| crystal | symmetry | system | method | remark | result | lab value |
|---|---|---|---|---|---|---|
| tsumoite (BiTe) | - | biaxial ε∥ = +2.4%, (0001) plane | PBE+D3(BJ) | - | length of lattice vector a 4.533 Å; lattice parameter c 23.16 Å; mass per unit volume 8.137 g cm⁻³; mean NN distance 3.124 Å; smallest first-neighbour distance of tellurium 3.097 Å; distance from tellurium to the furthest atom in its first coordination sphere 3.271 Å | unstrained BiTe (P-3m1): a = 6.47 Å (298 K); unstrained BiTe (tsumoite, P-3m1): density 8.23 g/cm³ |
| titanium cadmium silicide Ti2CdSi | Pmmm | - | DFT (PBEsol) | - | length of lattice vector a 2.868 Å; b 3.807 Å; lattice parameter c 5.857 Å; mass per unit volume 6.133 g cm⁻³; mean NN distance 2.720 Å; smallest first-neighbour distance of cadmium 2.868 Å | - |
| zirconium ruthenium niobium nitride ZrRu2Nb2N5 | Imm2 | - | DFT (PBE) | - | length of lattice vector a 3.257 Å; b 4.380 Å; lattice parameter c 14.88 Å; mass per unit volume 8.593 g cm⁻³; mean NN distance 2.160 Å | - |
| zirconium tin sulfide ZrSn3S8 | - | ultrathin sheet, uniaxial ΔL/L0 = +0.75% along the in-plane direction orthogonal to a shortest lattice vector | DFT (PBE) | - | length of lattice vector a 3.680 Å; b 12.95 Å; mean NN distance 2.579 Å; thickness t measured between outermost atomic centres 2.994 Å; smallest first-neighbour distance of zirconium 2.570 Å; distance from zirconium to the furthest atom in its first coordination sphere 2.634 Å | - |
| PbSiCl6 | C2 | +1.2% strain applied along the [100] axis | PBE+D3(BJ) | - | length of lattice vector a 6.765 Å; b 11.90 Å; lattice parameter c 6.094 Å; mass per unit volume 3.302 g cm⁻³; mean NN distance 2.312 Å; smallest first-neighbour distance of chlorine 2.213 Å | - |
| chromium oxide CrO2 | Pnma | ferromagnetically ordered | DFT (PBEsol) | - | length of lattice vector a 9.066 Å; b 2.878 Å; lattice parameter c 4.706 Å; mass per unit volume 4.543 g cm⁻³; mean NN distance 1.861 Å | CrO2 (rutile, P42/mnm): density 4.89 g/cm³ (X-ray density) |
| Zr3CN2 | C2/m | - | DFT (PBE) | - | length of lattice vector a 17.02 Å; b 3.281 Å; lattice parameter c 5.685 Å; mass per unit volume 6.962 g cm⁻³; mean NN distance 2.301 Å | - |
| lithium niobium sulfide LiNbS3 | R3c | - | r2SCAN meta-GGA | - | length of lattice vector a 6.299 Å; lattice parameter c 17.05 Å; mass per unit volume 3.334 g cm⁻³; mean NN distance 2.349 Å; smallest first-neighbour distance of niobium 2.303 Å; distance from niobium to the furthest atom in its first coordination sphere 2.303 Å | - |
| hafnium niobium silicide HfNb3Si4 | Pmmm | at 16 gigapascals | DFT (PBEsol) | - | length of lattice vector a 3.522 Å; b 4.444 Å; lattice parameter c 7.423 Å; mass per unit volume 8.141 g cm⁻³; mean NN distance 2.550 Å; smallest first-neighbour distance of silicon 2.536 Å | - |
| Si5C4Ge | Imm2 | -1% strain applied along the [010] axis | r2SCAN meta-GGA | - | length of lattice vector a 3.158 Å; b 16.27 Å; lattice parameter c 4.615 Å; mass per unit volume 3.658 g cm⁻³; mean NN distance 1.938 Å; smallest first-neighbour distance of silicon 1.886 Å | - |
| Ge2As2Te5 | P-3m1 | +0.75% strain applied along the [11-20] axis | rev-vdW-DF2 | - | length of lattice vector a 4.153 Å; lattice parameter c 16.62 Å; mass per unit volume 6.212 g cm⁻³; mean NN distance 2.915 Å; smallest first-neighbour distance of arsenic 2.855 Å; distance from arsenic to the furthest atom in its first coordination sphere 3.033 Å | unstrained Ge2As2Te5 (trigonal, P-3m1): a = 4.084, c = 17.01 Å, density 6.3 g/cm³ (X-ray density) |
| lanthanum lutetium aluminum oxide LaLuAl2O6 | I-42m | at 3 gigapascals | DFT (PBE) | - | length of lattice vector a 5.256 Å; lattice parameter c 7.519 Å; mass per unit volume 7.415 g cm⁻³; mean NN distance 1.990 Å; smallest first-neighbour distance of lanthanum 2.475 Å; distance from lanthanum to the furthest atom in its first coordination sphere 2.870 Å | - |
| 15R-SiC | R3m | -1% biaxial strain in the (0001) plane | r2SCAN meta-GGA | - | length of lattice vector a 3.047 Å; lattice parameter c 37.84 Å; mass per unit volume 3.281 g cm⁻³; mean NN distance 1.870 Å; smallest first-neighbour distance of carbon 1.869 Å; distance from carbon to the furthest atom in its first coordination sphere 1.892 Å | unstrained SiC (15R, R3m): a = 3.073, c = 37.7 Å (hexagonal axes), density 3.21 g/cm³ |
| Fe5Co4Ni intermetallic | P4/mmm | - | DFT (PBEsol) | - | length of lattice vector a 2.820 Å; lattice parameter c 13.81 Å; mass per unit volume 8.678 g cm⁻³; mean NN distance 2.421 Å | - |
| lanthanum iron aluminum oxide La2FeAlO6 | R-3 | biaxial ε∥ = -0.75%, (0001) plane | DFT (PBE) | not the ground state | length of lattice vector a 5.495 Å; lattice parameter c 13.43 Å; mass per unit volume 6.476 g cm⁻³; mean NN distance 2.027 Å; smallest first-neighbour distance of aluminum 1.915 Å; distance from aluminum to the furthest atom in its first coordination sphere 1.915 Å | - |
| GeSiN2O | Cm | +1% strain applied along the [010] axis | DFT (PBE) | - | length of lattice vector a 5.654 Å; b 9.259 Å; lattice parameter c 5.028 Å; mass per unit volume 3.652 g cm⁻³; mean NN distance 1.724 Å; smallest first-neighbour distance of oxygen 1.651 Å | - |